Computed values

Formula	Symmetry	Theory	Result
Zn4(P2S6)3	C2/m	r2SCAN+rVV10	conduction-band effective mass at 2° from the a axis 1.3 mₑ; me*[010] 2.2 mₑ; electron m* at 2° relative to the a–b plane normal 25 mₑ
Hg3Te2S	Cmc21	r2SCAN+rVV10	G 12.8 GPa; Young's modulus (Y) 35.3 GPa; Poisson coefficient 0.38; crystal density 7.84 g/cm3; inverse volume compressibility 47.5 GPa; elastic anisotropy (universal index) 0.40
Ga₃Zn₂Ag₆	R3̄m, #166	r2SCAN meta-GGA	dNN(Ag–Zn) 2.74 Å; dNN(Ag–Ga) 2.83 Å
MgSb₂	Immm, #71	r2SCAN+rVV10	bulk modulus B0 57 GPa
HfNi4Ga3	P4/mmm	r2SCAN meta-GGA	interband part of Im ε(ω) at a photon energy of 0.5 eV 34; interband part of Im ε(ω) at a photon energy of 0.75 eV 35; interband part of Im ε(ω) at a photon energy of 1 eV 24; interband part of Im ε(ω) at a photon energy of 1.25 eV 20; interband part of Im ε(ω) at a photon energy of 1.5 eV 17; interband part of Im ε(ω) at a photon energy of 2 eV 14
As₁₀Te₃	R3̄m, #166	r2SCAN+rVV10	unscreened Drude plasma frequency ħω_p 1.60 eV; lowest bare plasma energy over all polarisations 1.35 eV; percentage of solar radiation absorbed by an opaque slab 36 %; daylight transmittance of a 10 nm film 10 %; mean imaginary dielectric constant ε₂ due to interband transitions at wavelengths of 800 to 2500 nm 43
SnS	P6₃mc, #186	r2SCAN+rVV10	N(EF) 0.024 per eV per atom
Ce₂PbK₃S₆	C2/m, #12	r2SCAN+rVV10	DOS at EF with SOC 0.90 per eV per atom
InNiTlBr₆	P312, #149	r2SCAN+U+rVV10	CBM effective mass 5.70 mₑ
double perovskite TiMgLa₂O₆	-	r2SCAN meta-GGA	dNN(Ti–O) 1.96 Å; dNN(Mg–O) 2.07 Å; dNN(La–O) 2.40 Å
MgCN2	R-3m	r2SCAN shifted to the HSE06 gap	n∞ 1.87; ε_inf 3.49; refractive index at 589 nm 1.90; optical anisotropy Δn in the long-wavelength limit 0.689; birefringence Δn at 589 nm 0.740; Vd 38
ThCaCl₆	R3̄, #148	r2SCAN+rVV10	V/N 29.3 Å³ per atom